* MgVI4 (No. 166), uniaxial [11-20] strain of +3.6%: PET-OMat-S+D3(BJ) (machine-learned potential) lowest optical phonon frequency at Γ (imaginary shown as negative) 13.95 1/cm
* B11 TiAg, uniaxial [110] strain of +0.8%: BEEF-vdW lowest optical phonon frequency at Γ (imaginary shown as negative) 85.22 1/cm
* AgGa7 (No. 225): r2SCAN lowest optical phonon frequency at Γ (imaginary shown as negative) 17.81 1/cm
* HfTiSi (No. 129), uniaxial [110] strain of +1.6%: HSE06 lowest optical phonon frequency at Γ (imaginary shown as negative) 106.1 1/cm
* Co6Zn3Si2Ge (No. 65), +1% biaxial strain parallel to (001): r2SCAN lowest optical phonon frequency at Γ (imaginary shown as negative) 123.4 1/cm
* HfThBr8 (No. 119), lattice fixed to that of HfThCl8: PET-MAD-S 1.6 (machine-learned potential) lowest optical phonon frequency at Γ (imaginary shown as negative) -49.87 1/cm
* Rh3CuIn4 (No. 123): HSE06 lowest optical phonon frequency at Γ (imaginary shown as negative) 59.78 1/cm
* WRh2Al3 (No. 123): PBEsol lowest optical phonon frequency at Γ (imaginary shown as negative) 107.2 1/cm
* MoMn2Al (No. 225), -4.5% (001) biaxial strain, out-of-plane dimension fixed: PBEsol lowest optical phonon frequency at Γ (imaginary shown as negative) 237.6 1/cm
* B19 TiPt (Pmma): MEAM (force field) lowest optical phonon frequency at Γ (imaginary shown as negative) 95.42 1/cm
* Al2SiSe (No. 122): r2SCAN lowest optical phonon frequency at Γ (imaginary shown as negative) 102.7 1/cm, average lattice thermal conductivity at 300 K 18.11 W/m·K, κ_lat ⊥ c at 300 K 18.19 W/m·K, lattice thermal conductivity κL along c at 300 K 17.95 W/m·K, isotropic average of the lattice thermal conductivity tensor at 300 K in the absence of isotopic disorder 18.96 W/m·K
* Zr6Ti4AgAu (No. 139): PBEsol lowest optical phonon frequency at Γ (imaginary shown as negative) 70.43 1/cm
* ordered InAl0.5Ga0.5BN3 (No. 1): PET-OMat-S (machine-learned potential) lowest optical phonon frequency at Γ (imaginary shown as negative) 110.4 1/cm
* LaSbO4 (lanthanum orthoantimonate) (No. 65): PET-OMAD-S (machine-learned potential) lowest optical phonon frequency at Γ (imaginary shown as negative) 57.13 1/cm
* Y2Hf2O7 (yttrium hafnate) (No. 12): HSE06 lowest optical phonon frequency at Γ (imaginary shown as negative) 72.22 1/cm
* MgCd2Sn (No. 123): HSE06 lowest optical phonon frequency at Γ (imaginary shown as negative) 59.17 1/cm
* SrAuSb (P-6m2), +1.6% uniaxial strain along [11-20], other dimensions held: MACE-MPA-0 (machine-learned potential) lowest optical phonon frequency at Γ (imaginary shown as negative) 29.10 1/cm
* InGa6P5As2 (R3m), -2.25% uniaxial strain along [11-20], other dimensions held: r2SCAN lowest optical phonon frequency at Γ (imaginary shown as negative) 35.45 1/cm
* Mo4STe7 (P3m1): rVV10 lowest optical phonon frequency at Γ (imaginary shown as negative) 15.13 1/cm
* AlP (aluminum monophosphide) (No. 136): sX-LDA lowest optical phonon frequency at Γ (imaginary shown as negative) 47.32 1/cm
* α-Ga2O3 (R-3c), +2% biaxial strain in the (10-10) plane: r2SCAN lowest optical phonon frequency at Γ (imaginary shown as negative) 146.9 1/cm, average lattice thermal conductivity at 300 K 11.28 W/m·K, κ_lat ⊥ c at 300 K 10.52 W/m·K, lattice thermal conductivity κL along c at 300 K 12.80 W/m·K, isotropic average of the lattice thermal conductivity tensor at 300 K in the absence of isotopic disorder 11.35 W/m·K [expt.: unstrained Ga2O3 (β, C2/m): thermal conductivity 21 W/(m K)]
* Ti2Sn3S7Se3 (P3m1): PET-OMAD-S+D3(BJ) (machine-learned potential) lowest optical phonon frequency at Γ (imaginary shown as negative) 20.67 1/cm
* MgSb2O6 (magnesium antimonate) (No. 162): r2SCAN+D3(BJ)-ATM lowest optical phonon frequency at Γ (imaginary shown as negative) 121.5 1/cm, average high-frequency dielectric constant 3.536, orientationally averaged refractive index in the long-wavelength limit 1.881, signed birefringence (nε − nω) -0.191 [expt.: MgSb2O6 (bystromite, P42/mnm): refractive index 1.885 (at 589 nm)]
* Ta3Sb2 (No. 166): MACE-MPA-0 (machine-learned potential) lowest optical phonon frequency at Γ (imaginary shown as negative) 31.84 1/cm